compound & space group & system & theory & result \\
\hline
Ti5Co3Al2 & P4/mmm & (110) surface, 6.1 Å film & DFT-PBEsol & average nearest-neighbour interatomic distance 2.536 Å; film thickness measured between the outermost atomic centers 4.403 Å; shortest interatomic distance 2.353 Å \\
MnGaGe & P4/nmm & Sc$_{\mathrm{Ge}}$, 1 in 8 & DFT-r2SCAN & a-axis length 4.041 Å; lattice constant c 5.971 Å; average bond length at the dopant site (9 nearest neighbors) 2.831 Å; volume change per atom 1.962 % \\